Computed values

* α-cristobalite SiO2(101) with 4.9 single silanols per nm², etch step (*O)3SiF + HF(g) + MeOH(g) → (*O)2SiF2 + *OH + CH3OH(g) (HF breaking the Si-O back bond, with MeOH as the proton's relay), 1.63 nm² cell: HSE06-D3(BJ)//r²SCAN+rVV10 (remark: r2SCAN+rVV10 missed its lab check on barriers) activation energy from the adsorbed state 1.68 eV, E(TS) − E(separated reactants) 0.24 eV, reverse activation energy relative to the adsorbed products 0.61 eV
* gaseous RuCl2, name: ruthenium dichloride: ωB97X-D3(BJ) Hirshfeld charge on Ru 0.54 e, Hirshfeld charge per Cl atom -0.27 e, Hirshfeld atomic spin population of ruthenium 3.47, Hirshfeld spin population on each Cl atom 0.27
* a-Si3N4 surface bearing 4.3 NH2 groups and 4.3 NH groups per nm², reaction N-H* + HfCp(NMe2)3 → N-Hf(C5H5)(NMe2)2* + HNMe2 (HfCp(NMe2)3 = (cyclopentadienyl)tris(dimethylamido)hafnium) at a full inhibitor layer of benzenethiol (bound by PhSH + NH2* → C6H5S* + NH3; 3.4 per nm²), less one molecule per cell,, 1.16 nm² surface unit cell, gas-phase pressure of 10 Pa: transition-state theory on r²SCAN+rVV10 (remark: not checked against measurements; its edge-sharing tetrahedra may be unusually reactive; one patch of a glass that a learned potential made; the slab has a lower form; with estimated vibrations) log₁₀ of the net reaction rate per surface site (s⁻¹) at 150 °C, side reactions ignored -16.2, log₁₀ of the net reaction rate per surface site (s⁻¹) at 250 °C, side reactions ignored -14.1, log₁₀ of the net reaction rate per surface site (s⁻¹) at 350 °C, side reactions ignored -12.7
* Cu2O(100) with 5.6×10¹⁴ cm⁻² bridging OH (copper native oxide model), reaction C3H9OSi* + H2O → C3H10OSi + OH* at a full inhibitor layer of (dimethylamino)trimethylsilane (bound by SiMe3(NMe2) + H* → SiC3H9* + C2H7N; 2.8 per nm²), 1.43 nm² surface unit cell, gas-phase pressure of 10 Pa: transition-state theory on rev-vdW-DF2//r²SCAN+rVV10 (remark: r2SCAN+rVV10 missed its lab check on layers' densities and losses; no saddle was found) log₁₀ of the net reaction rate per surface site (s⁻¹) at 150 °C, side reactions ignored -3.7, log₁₀ of the net reaction rate per surface site (s⁻¹) at 250 °C, side reactions ignored -2.6, log₁₀ of the net reaction rate per surface site (s⁻¹) at 350 °C, side reactions ignored -1.8, log₁₀ of the net reaction rate per surface site (s⁻¹) at 450 °C, side reactions ignored -1.2